## rhombohedral KN₃ (potassium azide) (R3̄m, #166), (101̄0) surface plane, film 10.7 angstroms in thickness
DFT-PBEsol results
electron affinity: 1.84 eV

## Zn2SeTe (I-42d), (110) surface, 14.5 Å film
DFT (r2SCAN) results
electron affinity: 3.55 eV

## La2S3 (C2/m), (010) surface, 12.6 Å film
HISS results
electron affinity: 2.37 eV

## orthorhombic TlI₃ (thallium triiodide) (Pnma, #62), (010) surface plane, film 6.2 angstroms in thickness
DFT-PBEsol results
electron affinity: 4.35 eV

## monoclinic O₆SrW₂ (010) surface (C2/m, #12), film 17.6 angstroms in thickness
hybrid DFT (HSE06) results
electron affinity: 4.15 eV

## CaSnSr, (110) surface slab, slab thickness of about 11 Å
DFT (LDA) results
electron affinity: 3.03 eV

## ordered Rb₀.₂K₀.₈F, (110) surface slab, ~11 Å thick ({321} of the parent cubic lattice), outermost K replaced by Tl
hybrid DFT (HSE06) results
electron affinity: 1.08 eV

## monoclinic GaN₆Sc₅ (010) surface (C2/m, #12), film 4.7 angstroms in thickness
hybrid DFT (HSE06) results
electron affinity: 2.96 eV